DFT results

| formula | symmetry | system | theory | cell volume per atom [Å^3/atom] |
|---|---|---|---|---|
| PbSi₅N₈ | F4̄3m, #216 | - | PET-OMAD-S (machine-learned potential) | 9.3 |
| YScGaN₃ | Imm2, #44 | pressure: 5 GPa | SevenNet-l3i5 (machine-learned potential) | 11.9 |